formula	space group	method	result
Th$_{2}$Al	#140	r²SCAN+rVV10	charge-current spin polarization P$_{j}$ (majority spin positive) 0.0 %; rms electron velocity at the Fermi level 4.22 10⁵ m/s; smallest principal value of the plasma frequency tensor 3.55 eV; ρλ 13.6 10⁻¹⁶ Ω m²; (ρλ)_min (best transport axis) 9.4 10⁻¹⁶ Ω m²; ρ$_{0λ}$ along the worst transport axis 17.6 10⁻¹⁶ Ω m²
TiBeSi	#194	r2SCAN meta-GGA	charge-current spin polarization P$_{j}$ (majority spin positive) 0.0 %
A15 Zr$_{3}$Sn	-	r2SCAN meta-GGA	charge-current spin polarization P$_{j}$ (majority spin positive) 21 %; smallest principal value of the plasma frequency tensor 3.61 eV; plasma frequency maximized over polarization directions 3.61 eV; ρλ 13.3 10⁻¹⁶ Ω m²; (ρλ)_min (best transport axis) 13.3 10⁻¹⁶ Ω m²; ρ$_{0λ}$ along the worst transport axis 13.3 10⁻¹⁶ Ω m²
Sc$_{2}$TaN$_{3}$	#194	r2SCAN meta-GGA	charge-current spin polarization P$_{j}$ (majority spin positive) 0.0 %; smallest principal value of the plasma frequency tensor 1.27 eV; plasma frequency maximized over polarization directions 1.29 eV; ρλ 116.8 10⁻¹⁶ Ω m²; (ρλ)_min (best transport axis) 113.9 10⁻¹⁶ Ω m²; ρ$_{0λ}$ along the worst transport axis 118.2 10⁻¹⁶ Ω m²
KPd$_{6}$B$_{2}$	#162	r2SCAN meta-GGA	charge-current spin polarization P$_{j}$ (majority spin positive) 0.0 %; smallest principal value of the plasma frequency tensor 1.96 eV; plasma frequency maximized over polarization directions 5.98 eV; ρλ 16.4 10⁻¹⁶ Ω m²; (ρλ)_min (best transport axis) 11.7 10⁻¹⁶ Ω m²; ρ$_{0λ}$ along the worst transport axis 86.4 10⁻¹⁶ Ω m²
Hf$_{2}$InN	#194	r²SCAN+rVV10	charge-current spin polarization P$_{j}$ (majority spin positive) 0.0 %; rms electron velocity at the Fermi level 5.59 10⁵ m/s; smallest principal value of the plasma frequency tensor 3.77 eV; ρλ 17.3 10⁻¹⁶ Ω m²; (ρλ)_min (best transport axis) 17.2 10⁻¹⁶ Ω m²; ρ$_{0λ}$ along the worst transport axis 17.5 10⁻¹⁶ Ω m²
Cs$_{3}$Rh$_{6}$Pb$_{2}$Bi$_{4}$	#139	r2SCAN meta-GGA	charge-current spin polarization P$_{j}$ (majority spin positive) 0.0 %; smallest principal value of the plasma frequency tensor 0.99 eV; plasma frequency maximized over polarization directions 3.32 eV; ρλ 36.0 10⁻¹⁶ Ω m²; (ρλ)_min (best transport axis) 25.2 10⁻¹⁶ Ω m²; ρ$_{0λ}$ along the worst transport axis 241.5 10⁻¹⁶ Ω m²
FeRhIr$_{4}$	#47	r2SCAN meta-GGA	charge-current spin polarization P$_{j}$ (majority spin positive) 5 %; smallest principal value of the plasma frequency tensor 4.69 eV; plasma frequency maximized over polarization directions 7.43 eV; ρλ 7.1 10⁻¹⁶ Ω m²; (ρλ)_min (best transport axis) 4.9 10⁻¹⁶ Ω m²; ρ$_{0λ}$ along the worst transport axis 10.1 10⁻¹⁶ Ω m²
ThPd	#63	r2SCAN meta-GGA	charge-current spin polarization P$_{j}$ (majority spin positive) 0.0 %
Y$_{2}$Mg$_{2}$Ru	#139	r2SCAN meta-GGA	charge-current spin polarization P$_{j}$ (majority spin positive) 0.0 %; smallest principal value of the plasma frequency tensor 4.08 eV; plasma frequency maximized over polarization directions 5.11 eV; ρλ 16.2 10⁻¹⁶ Ω m²; (ρλ)_min (best transport axis) 11.6 10⁻¹⁶ Ω m²; ρ$_{0λ}$ along the worst transport axis 20.2 10⁻¹⁶ Ω m²
Zr$_{3}$Os	#123	r2SCAN meta-GGA	charge-current spin polarization P$_{j}$ (majority spin positive) 0.0 %; smallest principal value of the plasma frequency tensor 4.06 eV; plasma frequency maximized over polarization directions 5.30 eV; ρλ 10.2 10⁻¹⁶ Ω m²; (ρλ)_min (best transport axis) 8.7 10⁻¹⁶ Ω m²; ρ$_{0λ}$ along the worst transport axis 15.4 10⁻¹⁶ Ω m²
La$_{3}$TiSb$_{5}$	#193	r²SCAN+rVV10	charge-current spin polarization P$_{j}$ (majority spin positive) 0.0 %; rms electron velocity at the Fermi level 5.30 10⁵ m/s; smallest principal value of the plasma frequency tensor 1.96 eV; ρλ 33.4 10⁻¹⁶ Ω m²; (ρλ)_min (best transport axis) 18.4 10⁻¹⁶ Ω m²; ρ$_{0λ}$ along the worst transport axis 56.5 10⁻¹⁶ Ω m²
Y$_{3}$H$_{2}$S$_{2}$	#166	r2SCAN meta-GGA	charge-current spin polarization P$_{j}$ (majority spin positive) 0.0 %
ScTa2C2N	P4/nmm	r²SCAN+rVV10	charge-current spin polarization P$_{j}$ (majority spin positive) 0.0 %; rms electron velocity at the Fermi level 7.66 10⁵ m/s; smallest principal value of the plasma frequency tensor 5.26 eV; ρλ 9.9 10⁻¹⁶ Ω m²; (ρλ)_min (best transport axis) 8.9 10⁻¹⁶ Ω m²; ρ$_{0λ}$ along the worst transport axis 12.8 10⁻¹⁶ Ω m²
WGa$_{2}$Ge	#136	DFT (PBE)	charge-current spin polarization P$_{j}$ (majority spin positive) 0.0 %
Ti$_{7}$Ru$_{4}$Cu$_{4}$	#139	r2SCAN meta-GGA	charge-current spin polarization P$_{j}$ (majority spin positive) 0.0 %; smallest principal value of the plasma frequency tensor 0.89 eV; plasma frequency maximized over polarization directions 3.61 eV; ρλ 21.1 10⁻¹⁶ Ω m²; (ρλ)_min (best transport axis) 14.7 10⁻¹⁶ Ω m²; ρ$_{0λ}$ along the worst transport axis 169.9 10⁻¹⁶ Ω m²
ScV$_{4}$C$_{5}$	#166	DFT (PBEsol)	charge-current spin polarization P$_{j}$ (majority spin positive) 0.0 %
BaCu$_{3}$TeS$_{2}$	#40	r2SCAN meta-GGA	charge-current spin polarization P$_{j}$ (majority spin positive) 0.0 %; smallest principal value of the plasma frequency tensor 1.25 eV; plasma frequency maximized over polarization directions 3.44 eV; ρλ 35.9 10⁻¹⁶ Ω m²; (ρλ)_min (best transport axis) 19.1 10⁻¹⁶ Ω m²; ρ$_{0λ}$ along the worst transport axis 81.8 10⁻¹⁶ Ω m²
ThRh$_{3}$B$_{2}$	#191	r²SCAN+rVV10	charge-current spin polarization P$_{j}$ (majority spin positive) 11 %; rms electron velocity at the Fermi level 6.66 10⁵ m/s; smallest principal value of the plasma frequency tensor 3.26 eV; ρλ 12.7 10⁻¹⁶ Ω m²; (ρλ)_min (best transport axis) 5.9 10⁻¹⁶ Ω m²; ρ$_{0λ}$ along the worst transport axis 30.1 10⁻¹⁶ Ω m²
LuZrSb	I4/mmm	r²SCAN+rVV10	charge-current spin polarization P$_{j}$ (majority spin positive) 0.0 %; rms electron velocity at the Fermi level 3.45 10⁵ m/s; smallest principal value of the plasma frequency tensor 2.89 eV; ρλ 15.5 10⁻¹⁶ Ω m²; (ρλ)_min (best transport axis) 13.4 10⁻¹⁶ Ω m²; ρ$_{0λ}$ along the worst transport axis 22.4 10⁻¹⁶ Ω m²
In$_{4}$Sn	#166	r²SCAN+rVV10	charge-current spin polarization P$_{j}$ (majority spin positive) 0.0 %
Ca$_{4}$NiN$_{3}$	#38	r²SCAN+rVV10	charge-current spin polarization P$_{j}$ (majority spin positive) 0.0 %; rms electron velocity at the Fermi level 4.68 10⁵ m/s; smallest principal value of the plasma frequency tensor 0.22 eV; ρλ 35.0 10⁻¹⁶ Ω m²; (ρλ)_min (best transport axis) 12.6 10⁻¹⁶ Ω m²; maximum plasma frequency 4.47 eV
FeNiPtGe	Pmmm	r2SCAN meta-GGA	charge-current spin polarization P$_{j}$ (majority spin positive) 0.0 %; smallest principal value of the plasma frequency tensor 1.47 eV; plasma frequency maximized over polarization directions 2.45 eV; ρλ 29.4 10⁻¹⁶ Ω m²; (ρλ)_min (best transport axis) 23.8 10⁻¹⁶ Ω m²; ρ$_{0λ}$ along the worst transport axis 54.2 10⁻¹⁶ Ω m²
CaTl$_{5}$PbH	#129	r²SCAN+rVV10	charge-current spin polarization P$_{j}$ (majority spin positive) 0.0 %; rms electron velocity at the Fermi level 9.34 10⁵ m/s; smallest principal value of the plasma frequency tensor 0.63 eV; ρλ 21.3 10⁻¹⁶ Ω m²; (ρλ)_min (best transport axis) 14.3 10⁻¹⁶ Ω m²; ρ$_{0λ}$ along the worst transport axis 825.5 10⁻¹⁶ Ω m²